Simulation summary

compound & space group & method & Fermi-level density of states [per eV per atom] \\
\hline
Mg-Ag-Zn-Ga compound MgAg$_2$Zn$_2$Ga$_2$ & C2/m & DFT (r2SCAN) & 0.26 \\